## K2Na4Be2O5 (space group P4_2/mnm), at T = 600 K
DFT-r2SCAN results
size of cubic forces relative to harmonic forces in per cent for classical thermal motion: 27
Γ_4ph as a percentage of Γ_total for heat-carrying phonons: 16
wave-like tunneling share of κL in percent: 34

## GaAl7O12 (space group R-3), at T = 300 K
DFT-r2SCAN results
size of cubic forces relative to harmonic forces in per cent for classical thermal motion: 11
Γ_4ph as a percentage of Γ_total for heat-carrying phonons: 2

## Sr4RuO6 (space group R-3c), at T = 300 K
DFT-r2SCAN results
size of cubic forces relative to harmonic forces in per cent for classical thermal motion: 15
Γ_4ph as a percentage of Γ_total for heat-carrying phonons: 5
wave-like tunneling share of κL in percent: 11

## BaAu2P4 (space group Fddd), at 300 K
DFT-r2SCAN results
size of cubic forces relative to harmonic forces in per cent for classical thermal motion: 18
Γ_4ph as a percentage of Γ_total for heat-carrying phonons: 12
wave-like tunneling share of κL in percent: 8